DFT results

compound & symmetry & case & theory & remark & result \\
\hline
Ti in place of one Ru atom 0.3 Å below the Ru(10-11) surface & - & - & rev-vdW-DF2 & this method missed its lab check on pure metals & substitution energy (Ti taken from solid Ti, Ru returned to solid Ru) -1.31 eV; segregation energy (from the like site 4.4 Å deep, negative if this site is favored) -0.21 eV \\
TiN (titanium nitride) & Fm-3m & one P atom captured by the Ti monovacancy, P next to 3 N & PBEsol on rescaled r2SCAN geometries & not checked against measurements; the small cell strains the interstitial, raising its energy & binding energy of interstitial P to the vacancy (positive if they attract, without zero-point energy) 6.22 eV; binding energy of interstitial P to the vacancy (positive if they attract, with zero-point energy from r2SCAN) 6.23 eV \\
gas-phase Al(CH3CH(CH3)O)(CH3)2 + PH3 → Al(CH3CH(CH3)O)(CH3)(PH2) + CH4 & - & - & ωB97X-D3(BJ) & - & reaction entropy at 298 K and 1 bar -21.5 J/(mol K); zero-point contribution to the reaction enthalpy 7.1 kJ/mol \\
tetragonal rutile tin dioxide & - & carbon substituting for oxygen, net spin 0 μB at charge 0 and 1 μB at charge -1 & DD-r2SCAN & one charge is never the lowest (negative U); a lower electronic state was found; such values missed their lab check & relaxation energy (charge 0, from the geometry of charge -1) 0.86 eV; Huang Rhys factor (charge 0, from the geometry of charge -1) 20; effective phonon energy (charge 0, along the 0/-1 configuration coordinate) 35 meV; relaxation energy (charge -1, from the geometry of charge 0) 0.87 eV; Huang Rhys factor (charge -1, from the geometry of charge 0) 20; effective phonon energy (charge -1, along the 0/-1 configuration coordinate) 36 meV \\
(101) surface of α-cristobalite SiO2 with a single-silanol density of 4.9 nm⁻² & - & O atom (in C12H29O4Zr; bonded to C and Zr; one of 3 alike) of reacted Zr(OiPr)4 (turned into C12H29O4Zr (with H from the slab, on O)), coverage 0.61 per nm² & r2SCAN+rVV10 & other products may be lower & bond length O-C 1.40 Å; bond length O-Zr 1.95 Å; height above the adsorbate-free surface's top heavy atom 3.1 Å \\
3C-SiC & F-43m & Ni on Si's site, 3C polytype, charge 0, spin 1, about Cs symmetry, nucleus: C with 4 Si at 1.88 to 1.89 Å, 4.76 Å from the atom with the most spin, mean of 2 alike & r2SCAN on HSE06 geometries & - & net spin on the atom (in its Voronoi cell) 0.020 electrons \\
amorphous InGaZnO_x (In/Ga/Zn molar ratio 1/3/2) & - & O atom (of a hydroxyl; neighbours Zn at 2.03 Å (which has 4 O), In at 2.22 Å (5 O), Ga at 2.27 Å (5 O); H at 0.975 Å; 0.98 Å from the defect) at interstitial H (charge +1; as a hydroxyl; nearest metals Zn at 2.2 Å, Zn at 2.4 Å, In at 2.6 Å, Zn at 2.6 Å and Ga at 2.9 Å), 1 eV broadening, energy scale calibrated to ZnO's measured peak & r2SCAN with half a core hole & not checked against measurements; a learned potential made the glass & peak cross-section of the O K-edge absorption (1st of 3 peaks) 0.82 Mb; peak cross-section of the O K-edge absorption (2nd of 3 peaks) 1.47 Mb; peak cross-section of the O K-edge absorption (3rd of 3 peaks) 0.51 Mb \\
cubic boron nitride & - & chromium substituting for boron, charge 0, spin 3/2, about C2v symmetry, nucleus: B with 4 N at 1.53 to 1.58 Å, 2.66 Å from the atom with the most spin, mean of 4 alike & DFT-HSE06 & the sign means little, as η is near 1 & quadrupole coupling eQVzz/h of ¹¹B -0.22 MHz; field-gradient asymmetry η 0.92 \\
ZnSnO3 with an amorphous structure & - & reaction Zn-O + H2O → Zn-OH + H-O of one molecule with one Zn-O bond, at one 2.06 Å bond picked as typical, with the attacked Zn bonded to 4 O, and the leaving O to 3 Zn and 1 Sn at angles of 86°, 109° and 118° to the bond, with the molecule beside it, before it reacts & r2SCAN+rVV10 & a learned potential made the glass; other bonds change too & Bader charge of the attacked Zn 1.30 e; Bader charge of the leaving O -1.29 e; Bader charge of the molecule's O -1.35 e; Bader charge of the transferred H 0.65 e \\
amorphous GaZnO_x (Ga/Zn = 2/1) & - & Ga atom (bonded to 4 O; 3.17 Å from the defect) at an O vacancy holding one H (charge +1; as H on metal; the missing O was bonded to 2 Ga and 1 Zn; nearest metals Ga at 1.7 Å, Zn at 3.0 Å, Ga at 3.0 Å, Ga at 3.2 Å and Ga at 3.5 Å) & HSE06 on r2SCAN geometries & such values missed their lab check; a learned potential made the glass; includes a lasting rearrangement of the glass & quadrupole coupling C_Q of ⁷¹Ga 20.3 MHz \\
glassy InGaZnO4 & - & O atom (neighbours Ga at 1.89 Å (which has 4 O), Zn at 1.91 Å (3 O), Zn at 2.09 Å (4 O), In at 2.33 Å (4 O); 3.5 Å from the defect) at an O vacancy holding one H (charge -1; as H on metal; the missing O was bonded to 3 In; nearest metals In at 1.7 Å, In at 1.8 Å, In at 2.2 Å, Zn at 3.1 Å and In at 3.2 Å) & HSE06 on r2SCAN geometries & such values missed their lab check; a learned potential made the glass; it may ionize in a larger cell; metals trap two of the electrons, and in HSE06 such forms are almost never as stable as charge +1 & quadrupole coupling C_Q of ¹⁷O 3.07 MHz; field-gradient asymmetry η 0.21 \\
amorphous SiO2 on an amorphous InGaZnO4 substrate & - & Si atom (bonded to 4 O at 1.59 to 1.65 Å; 2.5 Å from the defect's centre; 2.6 Å into the amorphous SiO2 from the interface) at interstitial O (charge 0; 1.6 Å into the amorphous SiO2 from the interface) in a stack & PBEsol ΔSCF on HSE06 geometries & atoms' shifts narrowly missed their lab check; one small model of the interface; the frozen core made Si's shifts 12% too large in test molecules & core-level Si 2p binding-energy shift (relative to the mean line inside the amorphous SiO2 without the defect) 0.10 eV; initial-state part of the Si 2p shift (relative to the mean line inside the amorphous SiO2 without the defect) 0.29 eV; final-state (screening) part of the Si 2p shift (relative to the mean line inside the amorphous SiO2 without the defect) -0.19 eV \\
Ta2C (tantalum hemicarbide) & P-3m1 & V impurity, rich limits set by the pure elements or spontaneous vacancies, ignoring other compounds & optB86b-vdW on r2SCAN geometries & not checked against measurements & equilibrium activation energy of diffusion as an interstitial, from its most stable site (Ta-rich) 7.66 eV; equilibrium activation energy of diffusion as an interstitial, from its most stable site (C-rich) 8.66 eV \\
Si2N2O with an amorphous structure & - & reaction Si-O + H2S → Si-SH + H-O of one molecule with one Si-O bond, at one 1.61 Å bond picked as typical, with the attacked Si bonded to 1 O and 3 N, and the leaving O to 2 Si at an angle of 163° to the bond & r2SCAN+rVV10 & not checked against measurements; a learned potential made the glass; other bonds change too & energy of the molecule beside the bond before it reacts (relative to the free gas and the empty glass) 0.82 eV \\
HN(CH3)2 adsorbate on Al/Cu-terminated θ-phase CuAl2(101) & - & - & RPBE//rev-vdW-DF2 & the same calculation in rev-vdW-DF2 missed its lab check & adsorption energy (negative if bound) -0.45 eV; formation energy (against CH4(g), NH3(g) and H2(g)) 1.74 eV \\
amorphous GaZnO_x (Ga/Zn = 1/1) & - & O atom (bonded to 2 Ga; to 2 Ga and 1 Zn without the defect; 3.23 Å from the defect) at an O vacancy (charge +2; the missing O was bonded to 2 Ga and 1 Zn; nearest metals Zn at 2.0 Å, Ga at 2.2 Å, Ga at 2.9 Å, Zn at 3.3 Å and Ga at 3.5 Å) & LAK on r2SCAN geometries & such values missed their lab check; a learned potential made the glass; the sign means little, as η is near 1 & quadrupole coupling C_Q of ¹⁷O 3.91 MHz \\
the reaction MoO2I2* → MoO2I* + I* on Mo(321) precovered with 5.4 I per nm² & - & 1.11 nm² cell & RPBE//rev-vdW-DF2 & the saddle has no imaginary mode on a rigid slab; the layer rearranges into a higher form than its reference, and a lower one may exist & energy of the transition state relative to the gas-phase reactant 0.38 eV; energy of the transition state less that on the clean surface, both relative to the gas 5.04 eV \\
zinc-blende GaAs & F-43m & Be on Ga's site next to a vacancy of As, charge 0, Cs symmetry & DFT-r2SCAN & - & mean distance from Be to 3 As neighbours (for the defect's Be, 64-site cell, one k-point) 2.216 Å; net spin moment 0 μB \\
fluorinated wurtzite ZnO(10-10), with 11.9 F per nm² & - & surface O atom (bonded to 3 Zn, and to Xe of the adsorbate; 1.4 Å below the adsorbate-free surface's top heavy atom) beside reacted XeF2 (split into FXe (on O) and F (on Zn)), coverage 0.75 per nm² & PBEsol ΔSCF on r2SCAN+rVV10 geometries & its lab check passed, but had no case like this; the surface is metastable, as it has a lower form; other products may be lower & core-level O 1s binding energy (from the vacuum level of the adsorbate-free surface, calibrated to one measured line) 537.54 eV; core-level O 1s binding-energy shift (relative to the substrate's own line) 0.35 eV \\
amorphous InZnO_x (In/Zn = 1/5) & - & O atom (neighbours Zn at 1.97 Å (which has 4 O), In at 2.07 Å (5 O), Zn at 2.08 Å (5 O)), defect-free, quenched sample 6, 1 eV broadening, energy scale calibrated to ZnO's measured peak & LAK with a full core hole on r2SCAN geometries & not checked against measurements; a learned potential made the glass & peak cross-section of the O K-edge absorption (1st of 3 peaks) 0.91 Mb; peak cross-section of the O K-edge absorption (2nd of 3 peaks) 0.74 Mb; peak cross-section of the O K-edge absorption (3rd of 3 peaks) 0.35 Mb \\
clean Ta-terminated θ-TaN(0001) & - & etch step ClF3(g) → Cl (on 3 Ta) + 3 F (each on 3 Ta) (ClF3 breaking its Cl-F bond), 0.89 nm² cell & RPBE//r2SCAN+rVV10 & not checked against measurements; its electronic state is in doubt; the surface is metastable, as it has a lower form & reaction energy (from the separated reactants to the product) -13.99 eV \\
clean TiO2-terminated tetragonal SrTiO3(001) surface after substitution of 7.4 O nm⁻² by 2 F each & - & 1.21 nm² cell & r2SCAN+rVV10 & a rebuilt layer, which a real surface needn't reach; from a provisional projection; the slab may be too thin & mean ICOHP of the intact back bonds to O before the modification (lifted surface Sr bonded to 5 F of the added atoms) -0.64 eV; mean ICOHP of the intact back bonds to O after the modification (lifted surface Sr bonded to 5 F of the added atoms) -0.17 eV \\
homogeneous gas reaction in which Ti(CH3)Cl3 and Al(C2H5)3 swap ligands to yield Ti(C2H5)Cl3 and Al(C2H5)2(CH3) & - & - & ωB97M-V//ωB97X-D3(BJ) & not checked against measurements & transition-state enthalpy at 298 K (relative to the separated reactants, singlet path, step 2 of 2) 4.3 kJ/mol \\
Ti(NMe2)4 adsorbed on chlorinated rutile TiO2(110), with 2.6 terminal Cl and 2.6 bridging Cl per nm² & - & coverage 0.87 per nm², intact & HSE06-D3//r2SCAN+rVV10 & not checked against measurements; the program warned about an electronic state; the gap nearly closes, so it's sensitive to the cell and method; depends on the slab's thickness & adsorption energy (negative if bound) -1.13 eV \\
a single Sb adatom on Si(100)-(2×1), with one Cl on each dimer atom & - & - & transition-state theory on PBEsol with r2SCAN+rVV10's prefactor & the same calculation in r2SCAN+rVV10 missed its lab check on barriers; the adatom is metastable, as it's lower once it enters or rearranges the surface; only a scale, as the barrier is under 3 kT & rate per path of hopping in the easiest direction (25 °C) 2.3e+11 s⁻¹; rate per path of hopping in the easiest direction (100 °C) 2.7e+11 s⁻¹; rate per path of hopping in the easiest direction (250 °C) 3.3e+11 s⁻¹; rate per path of hopping in the easiest direction (400 °C) 3.7e+11 s⁻¹ \\
CH2OH* on Rh(111) bearing 2.5 pre-adsorbed N,N′-dimethylacetamidinate (Me-amd) ligands per nm² & - & 1.57 nm² cell, Me-amd: N,N'-dimethylacetamidinate & rev-vdW-DF2 & - & net Bader charge on the adsorbate -0.13 e; work function change on adsorption -0.05 eV; highest harmonic wavenumber of the adsorbate 3299 cm-1 \\
hydrogenated amorphous silicon carbonitride (SiCN:H) with 21% H (modelled as Si46N32C26H28) & - & reaction Si-H + HCl → Si-Cl + H2 of one molecule with one Si-H bond, at one 1.49 Å bond picked for a low transition state and for a low product, with the attacked Si bonded to 1 H, 2 N and 1 C, and the leaving H to 1 Si & PBE0-D3(BJ) on r2SCAN+rVV10 geometries & the glass is a bond-switching model; this glass's gap and easiest reactions may be those of defects & calculated gap of the cell at Γ (before the molecule comes) 4.65 eV; calculated gap of the cell at Γ (with the molecule beside it, before it reacts) 4.65 eV; calculated gap of the cell at Γ (at the transition state) 4.60 eV; calculated gap of the cell at Γ (in the product) 4.63 eV \\
Sn-doped AlN (P63mc, 2.78% of Al sites substituted, 1.3×10²¹ cm⁻³) & - & periodic array of neutral dopants, at the undoped r2SCAN lattice, no spin-orbit coupling & HSE06 on r2SCAN geometries & not checked against measurements & magnetic moment per dopant 1 μB; magnetic moment on Sn 0.20 μB; magnetic moment on Sn's neighbors 0.46 μB \\
first transition state of the Si-N bond-breaking wet-etch reaction of Si(NHSiH3)(OH)2-NHSiH3 (SiN_x cluster model) with aqueous H2PO4⁻ & - & 3 further explicit waters, etchant at 1 mol/L, associative path; at this point: Si-O forms & ωB97M-V/SMD//B3LYP-D4 & - & Si-N Wiberg bond order (bond to the leaving group) 0.54; intrinsic atomic orbital charge on the central Si 1.83 e; intrinsic atomic orbital charge on the leaving N -0.97 e; Si-O Wiberg bond order (forming bond) 0.16 \\
(001)-oriented polar orthorhombic HfO2 (space group Pca2_1) between short-circuited (110)-oriented molybdenum electrodes & - & 8 cation planes thick, bcc Mo strained to fit the film, abrupt single-domain model, polarization counted from cubic fluorite, with 1/2 N added for each outermost cation at its top interface, at the top electrode & TASK on r2SCAN+rVV10 geometries & the same calculation in r2SCAN+rVV10 missed its lab check; includes any change in the interface's bonding & change in the electron barrier on polarization switching (pointing away from the electrode minus toward it) 0.12 eV \\
a shorted capacitor of polar (Pca21) ZrO2 (001) between Mo(110) electrodes & - & 8 cation planes thick, bcc Mo strained to fit the film, abrupt single-domain model, polarization counted from cubic fluorite, with 1/2 N added for each outermost cation at its top interface, polarized toward the top interface & PBEsol on r2SCAN+rVV10 geometries & not checked against measurements & out-of-plane electric field in the film (negative if it opposes the polarization) -2.5 MV/cm \\
bare Ag(111) surface & - & ordered monolayer of the phosphonic acid C11H23O3P (R-PO(OH)2 → RPO3H* + ½ H2, R = undec-10-enyl), 3.47 molecules per nm², 1 per cell & rev-vdW-DF2 & this kind of calculation missed its lab check; such tilts were far too large & tilt of the tails from the surface normal 53 degrees \\